isolated neutral H–Mn diatomic system, pair energy minus the sum of the isolated-atom energies, lowest state found by scalar-relativistic LDA (remark: not checked against measurements) -> interaction potential at an internuclear distance of 0.6 Å 34.90 eV, interaction potential at an internuclear distance of 0.7 Å 19.77 eV, interaction potential at an internuclear distance of 0.8 Å 11.09 eV, interaction potential at an internuclear distance of 0.9 Å 5.794 eV, interaction potential at an internuclear distance of 1 Å 2.455 eV, interaction potential at an internuclear distance of 1.1 Å 0.344 eV
gaseous Ir(MeCp)(C2H4)⁻, doublet, anion of: (ethylene)(methylcyclopentadienyl)iridium by ωB97X-D3(BJ) -> Hirshfeld charge on Ir -0.02 e, Hirshfeld charge of the methylcyclopentadienyl group -0.51 e, stockholder (Hirshfeld) charge on the coordinated ethene -0.47 e, Hirshfeld spin population on the Ir atom 0.74, Hirshfeld spin population on the MeCp ligand 0.19, Hirshfeld spin population on the ethylene ligand 0.07